transition-state theory on r²SCAN+rVV10 (no better than guessing on published processes) predicts that the initial uptake of HfCl4 after the inhibitor trimethoxy(propyl)silane (100 Pa; a layer with a one-molecule gap in each cell wherever it stays) on bare Cu(111) vs. hydroxylated m-ZrO2(-111), σ(μ-OH) = 4.5 nm⁻² (precursor at 10 Pa) (remark: this method missed its lab check on sticking probabilities; first steps on ideal surfaces, not a film's selectivity; the limits are for a further step that takes 1 s or no time; this approach missed its lab check on selectivity; uptake on ZrO2 is rough) has a lower limit of log_10[R_uptake(Cu(111))/R_uptake(ZrO2)] at 150 °C of -3.0, a lower limit of log_10[R_uptake(Cu(111))/R_uptake(ZrO2)] at 250 °C of -5.5, a lower limit of log_10[R_uptake(Cu(111))/R_uptake(ZrO2)] at 350 °C of -7.2, an upper bound on log10 of the uptake-rate ratio, Cu(111) to ZrO2, at 150 °C of 0.0, an upper bound on log10 of the uptake-rate ratio, Cu(111) to ZrO2, at 250 °C of 0.0 and an upper bound on log10 of the uptake-rate ratio, Cu(111) to ZrO2, at 350 °C of 0.0.